Computed values

L12-ordered PtFe₃ by DFT (LDA) → density of states within about 0.4 eV of the Fermi level 1.325 states/eV per atom, spin polarisation near the Fermi level -32.97 %, largest spin moment on one atom 2.551 μB; vs observed: ordered moment 2.7 μB (Cu3Au type, for Fe, 4.2 K, atomically ordered)